IrO₂ (iridium oxide) in P4₂/mnm, rutile-type structure, shear on (010) along [001], other stresses relaxed
functional: DFT (r2SCAN)
remark: this method missed its lab check; another distortion may set in much earlier; run without spin, though a magnetic state lies lower at the highest stress; the crystal gives way abruptly
ideal shear strength (first peak of the true stress): 39.6 GPa

SiO2 on the polar faces of 4H-SiC, C atom (bonded to 3 C at 1.55 to 1.57 Å; 0.5 Å from the defect's centre; 6.6 Å into the 4H-SiC from the interface at the C face (000-1) of 4H-SiC) at a Si vacancy (charge +1; spin moment 1 μB; 6.4 Å into the 4H-SiC from the interface at the C face (000-1) of 4H-SiC) in a stack
functional: HSE06 ΔSCF
remark: atoms' shifts narrowly missed their lab check; one small model of the interface; the mean of any spin-split line; atoms move off their sites
core-level C 1s binding-energy shift (relative to the mean line inside the 4H-SiC without the defect): 2.63 eV